Q: What does DFT-PBE give for terbium palladium silicide (TbPd2Si2) (I4/mmm)?
A: The density is 8.23 g/cm³, the energy above competing phases is -86 meV/atom and the states at Fermi level is 0.46 per eV per atom.

Task: estimate the r²SCAN+rVV10 result for triclinic Te<sub>2</sub>Se (No. 1).
Answer: density 5.80 g/cm³, energy above competing phases 24 meV/atom and cohesive energy 2.54 eV/atom